{"compound": "CaMnSi", "space_group": "P4/nmm", "system": "Mn 2p core electrons, reference: ferromagnetic MnP, in space group 62", "method": "r²SCAN", "binding energy relative to the valence band maximum [eV]": 639.05, "shift in binding energy [eV]": 0.35, "ΔBE (initial-state contribution) [eV]": -0.07, "core-hole screening contribution to the binding energy shift [eV]": 0.42}
{"compound": "Bi₂GeS₄", "space_group": "R3̄m", "system": "holes in the valence band", "method": "HSE06 + SOC", "maximum S²σ/τ at room temperature for abs(S) ≥ 100 μV/K [×10¹⁰ W/(m K² s)]": 32}